Simulation summary

SrTe2O5 (P21/c)
functional: r2SCAN meta-GGA
electron effective mass: 1.00 m_0

HfOs$_2$ Laves phase
functional: r2SCAN meta-GGA
bulk elastic modulus: 290 GPa